First-principles data

## In0.6875Al0.3125As/GaAs0.25Sb0.75 on AlP0.1875Sb0.8125(110)
HSE06+SOC results
CBM of the second layer relative to the first layer: 0.315 eV
VBM of the first layer relative to the second layer: -0.647 eV
computed band gap Eg of the first layer: 0.793 eV
computed band gap Eg of the second layer: 0.460 eV

## In0.8125Ga0.1875As0.8125Sb0.1875/InAs on Al0.875Ga0.125Sb(001)
HSE06+SOC results
CBM of the second layer relative to the first layer: -0.0374 eV
VBM of the first layer relative to the second layer: 0.150 eV
computed band gap Eg of the first layer: 0.0743 eV
computed band gap Eg of the second layer: 0.187 eV

## ML MoS2/AuAl2(111)
r2SCAN+rVV10 with HSE06 band edges results
remark: this method failed a lab check: a barrier's change between two contacts, against spectra
φBn: 0.493 eV
φBp: 1.58 eV

## I-42d CuGaS2(110) on F-43m InP(110)
r2SCAN+rVV10 results
work of separation per unit area: 0.569 J m-2
shortest interatomic distance across the interface: 2.18 Å
interfacial dipole: 0.198 eV

## orthorhombic LaOS(201)/cubic GaAs(100) heterostructure, lattice match 2
r2SCAN+rVV10 with HSE06 band edges results
VBM of the film relative to the substrate: -1.05 eV
CBM of the film relative to the substrate: 0.157 eV

## orthorhombic SrZnO2(001)/orthorhombic FeP2(001) heterostructure
r2SCAN+rVV10 with HSE06 band edges results
VBM of the film relative to the substrate: -1.91 eV
CBM of the film relative to the substrate: 0.330 eV

## cubic SrF2(111)/β-BaB2O4(11-20) heterostructure
r2SCAN+rVV10 with HSE06 band edges results
VBM of the film relative to the substrate: -2.31 eV
CBM of the film relative to the substrate: 0.0327 eV

## HK3O8Se2 (space group C2/c)
DFT-HSE06 results
computed smallest direct band-gap energy Eg,dir: 5.95 eV
computed band gap with SOC: 5.96 eV